First-principles data

shorted MIM structure with nickel-terminated NiAl(001) plates and a (001)-oriented P4mm PbTiO3 insulator, 16 cation planes thick, ending in TiO2 below and PbO above, CsCl-type NiAl strained to fit the film, abrupt single-domain model, polarized toward the top interface, planes counted from the interface that the polarization points away from / r2SCAN+rVV10 (remark: not checked against measurements) / layer-averaged cation Bader charge (cation layer 7): 2.29 e / layer-averaged cation Bader charge (cation layer 8): 1.43 e / layer-averaged cation Bader charge (cation layer 9): 2.29 e / layer-averaged cation Bader charge (cation layer 10): 1.43 e / layer-averaged cation Bader charge (cation layer 11): 2.29 e / layer-averaged cation Bader charge (cation layer 12): 1.43 e